Computed values

With r2SCAN meta-GGA, we obtain for the (Ti_Hf + Si_Hf) complex in monoclinic HfO2 (defect charge of 0) a q_Bader(O) for one atom 3.0 Å from the defect center of -1.50 e, a q_Bader(O) for one atom 3.2 Å from the defect center of -1.29 e, a q_Bader(O) for one atom 3.5 Å from the defect center of -1.29 e, a q_Bader(O) for one atom 3.6 Å from the defect center of -1.46 e, a q_Bader(O) for one atom 3.7 Å from the defect center of -1.20 e and a q_Bader(O) for one atom 4.1 Å from the defect center of -1.32 e.